Simulation summary

Formula; Functional; Hirshfeld partial charge on In in the reaction product [e]; Hirshfeld partial charge on Si in the reaction product [e]
gas-phase insertion pathway from InCl3 + SiH2 to In(SiH2Cl)Cl2; ωB97X-D3(BJ); 0.52; 0.22